First-principles data

formula; case; functional; remark; result
polar orthorhombic (Pca21) ZrO2 with Ce on 6.25% of the cation sites; (001) film at +3% biaxial strain, one quasi-random Zr30Ce2O64 cell, lowest unconstrained path found for polarization reversal in 32 formula units; r2SCAN+rVV10; -; "transition-state volume per cation 36.03 Å3; computed VBM–CBM gap (at the transition state) 2.31 eV"
outward H migration at the mixed Si/Ti termination of C54-TiSi2(131); axes a < b < c, 1.4 H atoms/nm², from its most stable site up to 2.15 Å deep to that on the surface, no tunneling; RPBE + harmonic transition-state theory on rescaled rev-vdW-DF2 geometries and vibrations; not checked against measurements; "rate constant at 200 °C expressed as log₁₀(k/s⁻¹) 11.7; rate constant at 300 °C expressed as log₁₀(k/s⁻¹) 12.0; rate constant at 400 °C expressed as log₁₀(k/s⁻¹) 12.2"